{"compound": "(10-12)[1-210] symmetric tilt grain boundary in hcp Ru", "system": "pulled along its normal at 0 K with the lateral lattice held, 32-site bicrystal 2.7 Å across at its narrowest with boundaries 13 Å apart, 450 eV cutoff, strain counted from the clean bicrystal's length", "method": "DFT-r2SCAN", "distance between the Ru-Ru neighbours that the load stretches most (at the highest stress) [Å]": 3.57, "radius of the largest void, to the nearest nucleus (at the highest stress) [Å]": 1.9, "largest lateral slip between neighbouring atoms (at the highest stress) [Å]": 0.2}